Task: estimate the harmonic transition-state theory on optB88-vdW//rev-vdW-DF2 result for Si2H6* + F* → SiH3SiH2* + HF* on Si-terminated TaSi2(10-12) (remark: the same calculation in rev-vdW-DF2 missed its lab check on barriers; a lower path, on which other bonds change too, may exist; a much lower path may exist).
Answer: log10 of the backward rate constant in s⁻¹ (300 °C, per site at unit coverages) 4.6

Q: What does harmonic transition-state theory on r²SCAN+rVV10//rev-vdW-DF2 give for Al(CH3)3_ads + MoF6_ads → Al(CH3)3F_ads + MoF5_ads over Mo(110) (remark: the same calculation in rev-vdW-DF2 missed its lab check on barriers; only an estimate, as no saddle converged)?
A: The log10 of the backward rate constant in s⁻¹ (300 °C, per site at unit coverages) is -1.2.

Task: estimate the harmonic transition-state theory on RPBE//rev-vdW-DF2 result for the decomposition IrH(PF3)4* → Ir(PF3)4* + H* over Si-terminated IrSi(011), indexed with b < a < c (remark: the barrier may be too low, as DFT didn't follow the whole path).
Answer: log10 of the backward rate constant in s⁻¹ (300 °C, per site at unit coverages) 10.4 and log10 of the reaction probability per collision from the gas (300 °C) -17.2

Task: estimate the harmonic transition-state theory on r²SCAN+rVV10//rev-vdW-DF2 result for Ta(CH3)3Cl2(ad) + Al(N(CH3)2)3(ad) → Ta(CH3)3Cl(ad) + Al(N(CH3)2)3Cl(ad) on Al3Ta(110) (Al-terminated) (remark: the same calculation in rev-vdW-DF2 missed its lab check on barriers).
Answer: log10 of the backward rate constant in s⁻¹ (300 °C, per site at unit coverages) -3.8

Task: estimate the harmonic transition-state theory on RPBE//rev-vdW-DF2 result for dissociation of adsorbed SiCl3I into SiCl2I* and Cl* on Si-terminated t-MoSi2(112) (tetragonal).
Answer: log10 of the backward rate constant in s⁻¹ (300 °C, per site at unit coverages) -5.8 and log10 of the reaction probability per collision from the gas (300 °C) -12.5

Task: estimate the harmonic transition-state theory on optB88-vdW//rev-vdW-DF2 result for the reaction AlFI3* → AlI3* + F* on Al/Rh-terminated RhAl(110) (remark: the same calculation in rev-vdW-DF2 missed its lab check on barriers; only an estimate, as no saddle converged; further bonds break past the saddle).
Answer: log10 of the backward rate constant in s⁻¹ (300 °C, per site at unit coverages) 9.3

Task: estimate the harmonic transition-state theory on RPBE//rev-vdW-DF2 result for the reaction Rh(EtCp)(cod)* → Rh(cod)* + (EtCp)* on Rh(211) (cod: 1,5-cyclooctadiene) (remark: the barrier may be far too high, as the path may not begin at the reactant's lowest pose).
Answer: log10 of the backward rate constant in s⁻¹ (300 °C, per site at unit coverages) -11.5 and log10 of the reaction probability per collision from the gas (300 °C) -10.8

Q: What does harmonic transition-state theory on optB88-vdW//rev-vdW-DF2 give for the NH2* → NH* + H* step on an Ru(0001) surface pre-dosed with 5.9 NH per nm² (periodic surface cell of 1.02 square nanometres) (remark: the same calculation in rev-vdW-DF2 missed its lab check on clean surfaces' barriers; counts from the reactant's rearranged layer)?
A: The log10 of the backward rate constant in s⁻¹ (300 °C, per site at unit coverages) is 1.9.

Q: What does harmonic transition-state theory on rev-vdW-DF2 give for the reaction AlClI3* → AlClI2* + I* on Al-terminated γ-TiAl(110) (remark: this method missed its lab check on barriers; only an estimate, as no saddle converged)?
A: The log10 of the backward rate constant in s⁻¹ (300 °C, per site at unit coverages) is 6.6.

Q: What does harmonic transition-state theory on rev-vdW-DF2 give for the elementary step CNH* → NH* + C* on the Mo/N termination of β-Mo2N(001) (remark: this method missed its lab check on barriers; the saddle has no imaginary mode on a rigid slab)?
A: The log10 of the backward rate constant in s⁻¹ (300 °C, per site at unit coverages) is -9.7.

Task: estimate the harmonic transition-state theory on rev-vdW-DF2 result for the reaction Cu(C2H5)* → Cu* + C2H5* on Al-terminated θ-CuAl2(001) (remark: this method missed its lab check on barriers; the surface itself rearranges).
Answer: log10 of the backward rate constant in s⁻¹ (300 °C, per site at unit coverages) 8.1

Q: What does harmonic transition-state theory on r²SCAN+rVV10//rev-vdW-DF2 give for the SiF2I* → SiF2* + I* step on the Ni-terminated δ-Ni2Si(100) slab (axes b < a < c) (remark: the same calculation in rev-vdW-DF2 missed its lab check on barriers)?
A: The log10 of the backward rate constant in s⁻¹ (300 °C, per site at unit coverages) is 8.7.

Q: What does harmonic transition-state theory on RPBE//rev-vdW-DF2 give for the reaction SiH2Cl2* → SiH2Cl* + Cl* on Si-terminated CoSi2(111) precovered with 6.3 CH2CHCH2 per nm² (periodic surface cell of 1.12 square nanometres) (remark: the surface itself rearranges; the layer rearranges into a higher form than its reference, and a lower one may exist; the search may have missed a lower arrangement of the layer; only an estimate, as no saddle converged)?
A: The log10 of the backward rate constant in s⁻¹ (300 °C, per site at unit coverages) is -51.8.

Q: What does harmonic transition-state theory on rev-vdW-DF2 give for SiH2Cl2* → SiHCl2* + H* on Ir(111) (remark: this method missed its lab check on barriers; it probably has a faster way to split; no saddle, as the path falls straight to the products; a reactant or product has no intact minimum)?
A: The log10 of the backward rate constant in s⁻¹ (300 °C, per site at unit coverages) is 3.0.

Q: What does harmonic transition-state theory on optB88-vdW//rev-vdW-DF2 give for the acac-release step SiH3OC(CH3)(CHC(CH3)(O))* ⟶ acac* + SiH3* at the Ni(111) surface (acac: acetylacetonate) (remark: the same calculation in rev-vdW-DF2 missed its lab check on barriers; the path may rise further; it probably has a faster way to split; only an estimate, as no saddle converged)?
A: The log10 of the backward rate constant in s⁻¹ (300 °C, per site at unit coverages) is -0.8 and the log10 of the reaction probability per collision from the gas (300 °C) is 0.0.

Task: estimate the harmonic transition-state theory on r²SCAN+rVV10//rev-vdW-DF2 result for I2* cracking to 2 atomic I* on a NiAl(110) slab with an Al/Ni mixed termination (remark: the same calculation in rev-vdW-DF2 missed its lab check on barriers; no saddle, as the path falls straight to the products; a reactant or product has no intact minimum).
Answer: log10 of the backward rate constant in s⁻¹ (300 °C, per site at unit coverages) 4.7